Computed values

rhombohedral Pb₇Si (R3m); PET-OMat-S (machine-learned potential); E_f 0.36 eV per atom
monoclinic magnesium tantalate (MgTa₂O₆) (C2/m); hybrid DFT (HSE06); E_f -2.89 eV per atom
tetragonal Li₃Zn (P4/mmm); DFT (PBEsol); E_f -0.06 eV per atom
rhombohedral Ru₂GeO (R3m); DFT-LDA; E_f -0.25 eV per atom
tetragonal Mg₃Rh₄Al (P4/mmm); PET-OMat-S (machine-learned potential); E_f -0.63 eV per atom
trigonal Ni₂Sn₃ (P-3m1); DFT (r2SCAN); E_f 0.01 eV per atom
orthorhombic CdCu₂O₃ (Pmmn); DFT-LDA; E_f -0.84 eV per atom
Hg4MgS5 (R3m); TM (remark: doubtful: it includes the strain energy of another functional's geometry); E_f -0.38 eV per atom
Hf2NbGe (P4/mmm); DFT (PBEsol); E_f -0.38 eV per atom
WVS3Se (P3m1); DFT-LDA (remark: doubtful); E_f -0.95 eV per atom
KRhO2 (R-3m); RPA@r2SCAN; E_f -1.27 eV per atom
Al3GaP2Sb2 (Pm); DFT (PBEsol); E_f -0.28 eV per atom
tetragonal LaTi₂Ir₂ (I4/mmm); TM; E_f -0.67 eV per atom
MgSc3Ag2 (P4/mmm); PET-MAD-S 1.6 (machine-learned potential); E_f -0.20 eV per atom
hexagonal SrCo₃Ga₂ (P6/mmm); DFT (r2SCAN) (remark: doubtful); E_f -0.08 eV per atom
hexagonal Zr₄C₂AsSe (P-6m2); PET-MAD-S 1.6 (machine-learned potential); E_f -1.32 eV per atom
hexagonal ZnCu₆Si (P-6m2); TM (remark: doubtful: it includes the strain energy of another functional's geometry); E_f -0.12 eV per atom
MgYCuAsP (Cm); DFT-LDA; E_f -0.90 eV per atom
orthorhombic ordered Sr₀.₅Ca₀.₅ZrO₃ (Imm2); DFT-LDA; E_f -3.71 eV per atom
monoclinic AgAuS₂ (C2/m); DFT (r2SCAN); E_f -0.14 eV per atom
monoclinic ordered Y₂Hf₀.₅Zr₀.₅N₃ (C2/m); DFT (r2SCAN); E_f -1.98 eV per atom
RhAsTe (Pmn21); DFT (r2SCAN); E_f -0.54 eV per atom
tetragonal ZnAl₂SnAs₄ (I-42m); DFT (PBEsol); E_f -0.29 eV per atom
triclinic LiAgIn₂SeS₃ (P1); MACE-MPA-0+D3(BJ) (machine-learned potential); E_f -0.73 eV per atom
tetragonal Mg₄CuSi (I422); hybrid DFT (HSE06); E_f -0.08 eV per atom
In6P3NSb2 (P3m1); DFT (r2SCAN); E_f -0.10 eV per atom
TiMoZnAl (Pmmm); hybrid DFT (HSE06) (remark: doubtful: it includes the strain energy of another functional's geometry); E_f -0.27 eV per atom
La2LuO3 (P-3m1); DFT (PBEsol); E_f -2.97 eV per atom
rhombohedral Sc₂MgO₄ (R3m); SCAN (remark: doubtful: it includes the strain energy of another functional's geometry); E_f -3.57 eV per atom
monoclinic Mg₂ScNbO₆ (C2/m); DFT-LDA (remark: doubtful: it includes the strain energy of another functional's geometry); E_f -3.19 eV per atom
tetragonal Cs₂LiOCl (P4/mmm); DFT-LDA; E_f -1.74 eV per atom
tetragonal TiRh₄ (I4/m); DFT-LDA (remark: doubtful: it includes the strain energy of another functional's geometry); E_f -0.44 eV per atom